crystal, space group, case, method, remark, result
"Zn-doped Si (Fd-3m, 7.7×10²⁰ cm⁻³, 1.56 at.% substitutional Zn)", -, "periodic charge-neutral doping, pristine r2SCAN lattice constants, SOC not included", r2SCAN, the same calculation in HSE06 missed its lab check, optical effective mass (undoped host with as many holes in rigid bands) 0.393 m_e; unscreened plasma energy (undoped host with as many holes in rigid bands) 2.33 eV
m-HfO2, -, "Ti replacing Hf next to N replacing O (Ti_Hf–N_O), charge +2, spin 1/2, on the O site with 3 Hf at a mean 2.08 Å, about C1 symmetry, nucleus: Ti with 6 O at 1.92 to 2.26 Å and 1 N at 2.01 Å, part of the defect, 2.01 Å from the atom with the most spin", PBEsol on HSE06 geometries, "transition-metal guests' couplings missed their lab check; the orbital term is left out, and may be large", axial ⁴⁷Ti hyperfine coupling b (A∥ = a + 2b) -0.44 MHz
cubic C, "Fd-3m, cubic", "substitutional Sn next to substitutional N (Sn_C–N_C), charge state -1, Cs symmetry", HSE06 at r2SCAN's lattice, -, mean distance from N to 2 C neighbours (for the defect's N) 1.347 Å
pristine p(2×2)-reconstructed Ge(100) with buckled dimers, -, "surface Ge atom (bonded to 4 Ge, and to Al of the adsorbate; 1.6 Å below the adsorbate-free surface's top heavy atom) beside intact adsorbed AlMe3, adsorbed at an areal density of 0.78/nm²", HSE06 ΔSCF on r2SCAN+rVV10 geometries, "its lab check passed, but had no case like this; a 3p hole stands in for the 3d one; at best metastable, as a reacted form is lower", "core-level Ge 3d5/2 binding energy (from the vacuum level of the adsorbate-free surface, calibrated to one measured line) 34.06 eV; core-level Ge 3d5/2 binding-energy shift (relative to the substrate's own line) 0.24 eV"
RhAl, Pm-3m, "in tension along [111], other stresses relaxed", r2SCAN, -, "transverse strain (along [1-10], at 1% tensile strain) -0.3 %; transverse strain (along [1-10], at 2.5% tensile strain) -0.6 %; transverse strain (along [1-10], at 5% tensile strain) -1.3 %; transverse strain (along [1-10], at 7.5% tensile strain) -1.9 %; transverse strain (along [1-10], at 10% tensile strain) -2.5 %; transverse strain (along [1-10], at 12.5% tensile strain) -3.1 %"
cubic cobalt silicide CoSi, "P213, cubic", "S interstitial (S_i), another low-energy configuration, S with 3 Co and 2 Si neighbors and 0.85 Å from the closest Co site of the perfect crystal, host Co pushed off-site", r2SCAN, "not checked against measurements; the small cell strains the interstitial, raising its energy", "relative energy (above r2SCAN's most stable site, which has S next to 3 Co and 2 Si, host Si displaced off the lattice sites; without zero-point energy) 0.13 eV"
oxidative addition Pt(CH3)2(g) + SiHCl3(g) → PtH(SiCl3)(CH3)2(g), -, -, ωB97X-D3(BJ), -, "transition-state entropy at 298 K and 1 bar (relative to the separated reactants, singlet path, step 2 of 2) -175.5 J/(mol K); zero-point contribution to the transition-state enthalpy (relative to the separated reactants, singlet path, step 2 of 2) 4.0 kJ/mol"
interstitial Ta in amorphous Ti38B25N37, -, "initial guess: largest voids, structure relaxed, mean across sites", PBEsol on r2SCAN geometries, not checked against measurements; a learned potential made the glass; the glass settled further at some sites, solution energy (against bulk Ta) -0.76 eV
hydrogen interstitial defect in amorphous In-Si-Zn oxide of metal composition In:Si:Zn = 3:1:2, -, "q = -1, H–Zn = 1.65 Å, H–In = 1.79 Å, nearest O at 2.40 Å from H", r2SCAN, a learned potential made the glass; this method's wavenumbers just missed their lab check, highest harmonic wavenumber of H 1885 cm-1; Bader charge of H -0.43 e
"bare CoSi2(111), ending in a Si-Co-Si trilayer", -, "C atom (bonded to 3 H and N; one of 6 alike) of intact adsorbed HfCp(NMe2)3, coverage 0.91 per nm²", r2SCAN+rVV10, "partly dissociated, with a bond stretched by over 18%", shortest bond length C-H 1.09 Å; longest bond length C-H 1.10 Å
Ru(10-10) with 4.4 F per nm² on its terrace, -, "etch step *RuO3 + *F → RuO3F(g) (the Ru is an adatom, and takes F from the terrace), 0.92 nm² cell", RPBE//r2SCAN+rVV10, not checked against measurements; its electronic state is in doubt; r2SCAN+rVV10's magnetism here may be an artefact, "reaction energy (to the adsorbed products, before desorption) -0.26 eV"
the gas-phase protolysis RuCl2(CO)3 + N2H4 → Ru(NH2NH)Cl(CO)3 + HCl, -, -, transition-state theory with Eckart tunneling on CCSD(T)//ωB97X-D3(BJ), "the same calculation in ωB97M-V missed its lab check on rates; overstated, as the saddle lies below the reactants; the pair may be trapped as a complex; its basis overbinds saddles with such heavy atoms, so the barrier is probably too low", "log10 of the rate constant in cm³ molecule⁻¹ s⁻¹ (100 °C, high-pressure limit) -11.5; log10 of the rate constant in cm³ molecule⁻¹ s⁻¹ (200 °C, high-pressure limit) -12.2; log10 of the rate constant in cm³ molecule⁻¹ s⁻¹ (300 °C, high-pressure limit) -12.6; log10 of the rate constant in cm³ molecule⁻¹ s⁻¹ (400 °C, high-pressure limit) -12.9"
TiAl3, I4/mmm, "P trapped at a vacancy of Ti, P next to 3 Ti and 9 Al, one Al atom moved from its own site to a site of Ti, including the vacancy's formation, P taken from P2 gas, removed Ti referred to the pure element", r2SCAN+rVV10 on rescaled r2SCAN geometries, not checked against measurements, solution energy (without zero-point energy) 0.78 eV; solution energy (with zero-point energy from r2SCAN) 0.80 eV
Co_2 on clean monoclinic WO3(001), -, non-reacted adsorption configuration, HSE06+D3(BJ)//r2SCAN+rVV10, the same calculation in r2SCAN+rVV10 missed its lab check; an atom lies within the surface; the program warned about an electronic state, energy of the heaped or upright form less the flat-lying form -0.25 eV
"chlorinated rutile TiO2(110), with 2.6 terminal Cl and 2.6 bridging Cl per nm²", -, "Br atom (bonded to Ti of the surface; accepting an H bond from O) of reacted HBr (split into Br (on Ti) and H (on O)), coverage 0.87 per nm²", HSE06 ΔSCF on r2SCAN+rVV10 geometries, not checked against measurements; other products may be lower, core-level Br 3d5/2 binding-energy shift (relative to Br bonded to H in gaseous HBr) -2.90 eV
OH-terminated m-ZrO2(-111) (4.5 bridging OH nm⁻²), -, "C atom (in C6H16HfN2; bonded to 3 H and N; one of 2 alike) of the adsorbed product of the step O-H* + O-Hf(NEtMe)3* → (O)2Hf(NEtMe)2* + HNEtMe (earlier: Hf(NEtMe)4 binds at O-H and loses NEtMe as HNEtMe), adsorbed at an areal density of 0.75/nm²", r2SCAN ΔSCF on r2SCAN+rVV10 geometries, "its lab check passed, but had no case like this; the product may have lower forms", "core-level C 1s binding energy (from the vacuum level of the adsorbate-free surface, calibrated to one measured line) 289.99 eV"
surface reaction SiH2F2_ads → SiHF2_ads + H_ads on single-crystal Ir(100), -, -, harmonic transition-state theory on rev-vdW-DF2, "this method missed its lab check on barriers; it probably has a faster way to split; no saddle, as the path falls straight to the products; a reactant or product has no intact minimum", "log10 of the backward rate constant in s⁻¹ (300 °C, per site at unit coverages) -2.4"
hexagonal BN, -, "H interstitial next to B on the N site (H_i–B_N), -1 charge state, lattice parameters fixed at experimental values", r2SCAN, -, Bader charge of N (mean over 2 atoms 3.1 Å from the defect's centre) -2.22 e; Bader charge of B (mean over 2 atoms 3.3 Å from the defect's centre) 2.22 e; Bader charge of B (one atom 3.4 Å from the defect's centre) 2.21 e
(CH3)3CNH2* → (CH3)3CNH* + H* on Mo(110) already carrying 2.7 × 10¹⁴ CH2CHCH2/cm², -, lateral cell area: 1.12 nm², harmonic transition-state theory on RPBE//rev-vdW-DF2, "the barrier may be too high, as the path starts above the reactants' lowest state; may be too fast, as any rise to the separated fragments isn't counted; the reactant is unbound in this method, so this means little", log10 of the forward rate constant in s⁻¹ (200 °C) 4.5; log10 of the forward rate constant in s⁻¹ (300 °C) 6.0; log10 of the forward rate constant in s⁻¹ (400 °C) 7.0
"the aqueous conversion of [Ba(C6H5O7)(H2O)5]⁻ (distorted dodecahedral, singlet, ligand bound by 1 alcohol OH and 2 carboxyl O, protonated at coordinated alcohol O) to [Ba(C6H5O7)(H2O)4]⁻ (capped trigonal prismatic, singlet, ligand bound by 1 alcohol OH and 2 carboxyl O, protonated at coordinated alcohol O)", -, "balanced by liquid water; ligand, in any protonation state: citrate", r2SCAN-D4/SMD//B3LYP-D4 with no outer waters, not checked against measurements, standard Gibbs energy change at 25 °C 8.8 kJ/mol
a-InGaO (In:Ga = 2:1), -, "H atom (neighbours Ga at 1.66 Å (which has 3 O), In at 2.03 Å (5 O); nearest O at 2.50 and 2.59 Å) at an O vacancy holding one H (charge +1; as H on metal; the missing O was bonded to 2 In and 1 Ga; nearest metals Ga at 1.9 Å, In at 2.1 Å, In at 2.4 Å, Ga at 3.0 Å and In at 3.1 Å)", HSE06 on r2SCAN geometries, "such values missed their lab check, which had only other elements; a learned potential made the glass", quadrupole coupling C_Q of ²H 0.057 MHz; field-gradient asymmetry η 0.45
Eu-doped tetragonal (P42/nmc) ZrO2 with Eu on 12.5% of cation sites and compensating vacancies on 3.12% of O sites, -, "no applied stress, one SQS realization with cell contents Zr28Eu4O62", LDA, "not checked against measurements; the cell is held, and may deform if free", mean optical permittivity 5.43
Si-C bond-breaking step in wet etching of low-k SiCOH (modeled by the Si(OSiH3)(OH)2-CH3 cluster) by H3PO4 in water, -, "3 additional explicit water molecules, 1 M etchant, direct pathway without adduct formation", ωB97M-V/SMD//B3LYP-D4, this method missed its lab check, "Gibbs energy of the reactant complex relative to the separated reactants (25 °C) 15.4 kJ/mol; Gibbs energy of the transition state relative to the separated reactants (Si-O forms, Si-C breaks and 3 H transfers, 25 °C) 180.4 kJ/mol; Gibbs energy of the product complex relative to the separated reactants (25 °C) -78.1 kJ/mol"
In2O3 in the amorphous state, -, "In atom (bonded to 5 O; 3.94 Å from the defect) at interstitial H (charge +1; as a hydroxyl; nearest metals In at 2.6 Å, In at 2.7 Å, In at 2.8 Å, In at 2.9 Å and In at 2.9 Å)", HSE06 on r2SCAN geometries, "such values missed their lab check, which had only other elements; a learned potential made the glass", quadrupole coupling C_Q of ¹¹⁵In 163 MHz
6-layer WSe2 in AbA BcB CaC BcB CaC AbA stacking, -, "site letters run upward through the stack, cations lowercase and anions uppercase", optB86b-vdW, not checked against measurements, lattice constant (fixed at the lone layer's) 3.297 Å; electrostatic potential step (vacuum above minus below) -152.3 mV; out-of-plane 2D polarization (positive upward) -1.348 pC/m
adsorbed TaCl5 on the Si-terminated (10-12) surface of TaSi2 at a preadsorbed Si coverage of 11.8 atoms nm⁻², -, lateral cell area: 1.53 nm², r2SCAN+rVV10//rev-vdW-DF2, the same calculation in rev-vdW-DF2 missed its lab check on clean surfaces; a ligand has nearly left the adsorbed molecule, adsorption energy (negative if bound) -1.38 eV
first intermediate in the cleavage of the Sn–O bond of the SnO2 cluster model Sn(OH)3-OSn(OH)3 by HF2⁻ in water, -, "2 further explicit waters, etchant at 1 mol/L, a path on which the metal first binds the new group; at this point: with the bond whole and a new group other than water on the metal", B3LYP-D4/C-PCM, -, Sn-O distance (bond to the leaving group) 2.113 Å; Sn-F distance (new bond) 2.015 Å; angle between the new bond and the bond to the leaving group 90 degrees
"amorphous Si2N2O terminated with 1.7 NH2, 3.4 OH and 3.4 NH groups per nm²", -, "etch step (*N)(*O)2Si(OH) + H2O(g) + H2O(g) → (*O)2Si(OH)2 + *NH + H2O(g) (H2O breaking the Si-N back bond, with a second H2O as the proton's relay), initial coordination shell of the reacting Si: 3 O at 1.62, 1.63 and 1.63 Å plus 1 N at 1.71 Å, scissile bond 1.71 Å, supercell area 1.18 nm²", r2SCAN+rVV10, "its edge-sharing tetrahedra may be unusually reactive; one patch of a glass that a learned potential made; one site of one small amorphous model; the surface is metastable, as it has a lower form", length of the new Si-O bond in the product 1.65 Å; length of the new N-H bond in the product 1.01 Å
intermediate in the gas-phase exchange of ligands between RhHCl2 and BH3 to give RhH2Cl and BH2Cl, -, "triplet, with both the old and the new bonds, off the path", ωB97X-D3(BJ), -, net spin population on the first reactant's atoms 1.80
W substituting for Al at the Σ5 (210)[001] symmetric tilt grain boundary in CsCl-type NiAl, -, 1.36 solute atoms per nm², r2SCAN, not checked against measurements, segregation energy from the same sort of site in bulk NiAl (negative if bound) (most stable site) -0.93 eV
perovskite SrHfO3 with 1 In for Hf and 1 Ta for Hf in 8 formula units, -, "lowest arrangement found, stress-free, space group P-1, pseudocubic axes a ≤ b ≤ c", LDA, the same calculation in r2SCAN+rVV10 missed its lab check, soft-mode frequency along a 131 cm-1; soft-mode frequency along b 143 cm-1; soft-mode frequency along c 211 cm-1; soft-mode share of the ionic permittivity along a 0.20; soft-mode share of the ionic permittivity along b 0.09; soft-mode share of the ionic permittivity along c 0.12
clean (100) facet of the cubic polymorph of TaN (distorted structure), -, "intact adsorbed Si2Cl6, adsorbed at an areal density of 0.65/nm²", r2SCAN on r2SCAN+rVV10 geometries, "the thin slab distorts; the surface is metastable, as it has a lower form; partly dissociated, with a bond stretched by over 18%", work function with the adsorbate 4.19 eV